According to DFT-r2SCAN, GeRu5Sc2Si2 in P4/mbm has a plasma frequency of 3.41 eV, an RMS Fermi velocity of 3.84 ×10⁵ m/s, a product of electrical resistivity ρ and carrier mean free path λ of 18.6 ×10⁻¹⁶ Ω m², a minimum unscreened plasma frequency of 2.65 eV, a largest principal value of ωp of 4.56 eV and a ρ × λ (best axis) of 11.1 ×10⁻¹⁶ Ω m².
According to DFT-r2SCAN, La2Pd2AsP in P-6m2 has a formation energy from the elements of -1.41 eV per atom.
At the DFT-r2SCAN level, Ag4SbS4 in Cmcm shows a plasma frequency of 2.54 eV, an RMS Fermi velocity of 5.87 ×10⁵ m/s, a product of electrical resistivity ρ and carrier mean free path λ of 44.7 ×10⁻¹⁶ Ω m², a minimum unscreened plasma frequency of 0.34 eV, a largest principal value of ωp of 4.37 eV and a ρ × λ (best axis) of 15.1 ×10⁻¹⁶ Ω m².
At the r2SCAN+U level, AlF6InMn in P312 shows an electron effective mass mn* (density of states) of 1.4 m_0, an effective density of states for electrons at T = 300 K of 4.3e+19 cm^-3, a gap to the next-higher conduction band in the same spin channel of 1.12 eV, an energy of the opposite-spin conduction band minimum above the CBM of 0.04 eV, an effective mass of a hole (m*h) of 1.9 m_0 and a hole DOS effective mass of 1.8 m_0.
According to DFT-r2SCAN, AlCuPt2Sr in I-4m2 has a width of the photon-energy range with hyperbolic dispersion of 0.00 eV and an avg. Im ε_inter for λ from 800 to 2500 nm of 26.
According to DFT-r2SCAN, Ru2ScSi in Fm-3m has an average partial charge on scandium by Bader partitioning of 1.48 e, an average partial charge on ruthenium by Bader partitioning of -0.82 e and an average partial charge on silicon by Bader partitioning of 0.17 e.
According to DFT-r2SCAN, YSc3O6 in Ia-3 has an energy spacing of the two uppermost valence bands of 0.00 eV.
At the r2SCAN+rVV10 level, Br2Cs2F4Ir in I4/mmm shows a nearest-neighbour bond length d(Ir–F) of 1.94 Å, a nearest-neighbour bond length d(Ir–Br) of 2.48 Å and a nearest-neighbour bond length d(Cs–F) of 3.33 Å.
At the DFT-r2SCAN level, Ga2LaNi3 in P6/mmm shows a reflection dip wavelength λ_dip of 410 nm and a R_min at the reflectivity dip of 44 %.
At the r2SCAN+rVV10 level, GaSe2 in P-1 shows an elastic constant C24 of -6.6 GPa, an elastic constant C25 of 0.8 GPa, an elastic constant C26 of 0.1 GPa, an elastic constant C34 of -5.2 GPa, an elastic constant C35 of 6.8 GPa and an elastic constant C36 of -3.3 GPa.
At the DFT-r2SCAN level, NiSb2Sc in P4/nmm shows a per-atom electron population of the occupied Sc(3d) states of 1.9, a centre of gravity of the occupied Sc 3d states with respect to the Fermi energy of -2.22 eV, a per-atom electron population of the occupied Ni(3d) states of 9.0, a centre of gravity of the occupied Ni 3d states with respect to the Fermi energy of -1.93 eV, a per-atom electron population of the occupied Sb(5s) states of 1.7 and a centre of gravity of the occupied Sb 5s states with respect to the Fermi energy of -9.82 eV.
At the r2SCAN+rVV10 level, S2TaTl in P63/mmc shows a DOS(EF) (with SOC) of 0.41 per eV per atom.